Simulation summary

DD-PBE0 on r2SCAN geometries predicts that an extra Ni atom in amorphous In2O3 (Fermi level at mid-gap) (remark: not checked against measurements; a learned potential made the glass) has a most stable charge state of 3 e.